{"compound": "amorphous SiO2 with 4.1 OH per nm²", "system": "etch step (*O)2SiF2 + H2O(g) → (*O)SiF2(OH) + *OH (H2O breaking the Si-O back bond; once the site has reacted with 1 HF), at a site where one Si atom starts bonded to F at 1.57, F at 1.57, O at 1.61, O at 1.61 Å, 1.45 nm² cell", "method": "rev-vdW-DF2//r2SCAN+rVV10", "remark": "r2SCAN+rVV10 missed its lab check on barriers; a higher saddle may lie on the way; one patch of a glass that a learned potential made; one site of one small amorphous model; the surface is metastable, as it has a lower form", "activation energy from the adsorbed state [eV]": 1.55, "saddle-point energy relative to the separated reactants [eV]": 0.80, "activation energy of the reverse reaction [eV]": 1.16}